Calculated properties

compound	symmetry	theory	remark	computed band-gap energy [eV]
HfGe2O6	C2/c, No. 15	HSE06	-	5.96
ZnPt2O6	P-31m, No. 162	r2SCAN	-	0.00
Pr2Zr2O7	Fd-3m	HSE06	4f levels left out	5.28
Li3TbY2Se6	C2/m, No. 12	HSE06	4f levels left out	2.37
CaEu(OH)2I2	Cm, No. 8	HSE06	-	2.80
KWCl6	C2/c	HSE06	-	1.37
Sr2P3	P2_1/c, No. 14	HSE06	-	1.70
C8H9IO2	Cmc2_1, No. 36	HSE06	-	4.51
RaC2O4·H2O	C2/m	r2SCAN	-	3.63
RaFe2OS2	Pmmn, No. 59	HSE06	-	2.97
C28H20Fe2N4O20Sr	P-1	HSE06	-	3.50
IrNb4S8	P6_3/mmc, No. 194	HSE06	-	0.00